MoO<sub>2</sub>F(a) → MoOF(a) + O(a) on the Mo(321) facet by RPBE//rev-vdW-DF2 (remark: this method puts whole depositions too far uphill) → reaction energy (each species adsorbed separately) -0.35 eV
dissociative electron ionisation of an isolated SiF<sub>3</sub>I molecule giving neutral SiF<sub>2</sub>I, F⁺ and 2 outgoing electrons by B2GP-PLYP-D3(BJ)//ωB97X-D3(BJ) (remark: not checked against measurements) → thermochemical threshold energy at 0 K 24.03 eV
α-cristobalite SiO<sub>2</sub>(101) with a surface NH<sub>2</sub> density of 4.9 nm⁻², band of the twist of NH2 bonded to Hf and Si (mixed with the rock of NH2 bonded to Hf and Si; one mode per cell) at the reacting site after the step N-H* + Hf(NEtMe)4 → N-Hf(NEtMe)3* + HNEtMe, 1.6 nm² per periodic cell by r²SCAN+rVV10 (remark: such values missed their lab check in r2SCAN+rVV10; one of several forms of this termination; the product may have lower forms) → harmonic wavenumber 1023 cm-1
corundum (Al<sub>2</sub>O<sub>3</sub>), Cr substitutional on Al, charge state 0, 3 unpaired spins, defect concentration 1e20 cm⁻³ by PBEsol (partly with r²SCAN force constants) + T-matrix and Boltzmann transport (remark: the same calculation in r2SCAN missed its lab check; leaves out scattering by the defect's spin or reorientation) → mean phonon-defect scattering rate (2 THz) 0.14 ns⁻¹, mean phonon-defect scattering rate (3 THz) 0.75 ns⁻¹, mean phonon-defect scattering rate (4 THz) 2.6 ns⁻¹, mean phonon-defect scattering rate (6 THz) 22 ns⁻¹, mean phonon-defect scattering rate (8 THz) 39 ns⁻¹, mean phonon-defect scattering rate (12 THz) 42 ns⁻¹